{"formula": "ordered Cs0.5Li0.5I", "sg": "Immm, #71", "xc": "DFT (PBEsol)", "remark": "doubtful", "harmonic mean of the directional hole effective masses [m₀]": 0.877}